Compound; Space group; Method; Result
Cs4Fe5Ge4Si3O24; P-1, #2; r2SCAN+U; "density ρ 3.74 g/cm3; signed distance to the hull of all other phases (positive above) 26 meV per atom"
Ca7Y8Mn8GeNb8O48; P1, #1; r2SCAN meta-GGA; "density ρ 5.15 g/cm3; signed distance to the hull of all other phases (positive above) 31 meV per atom; E_coh 6.36 eV/atom"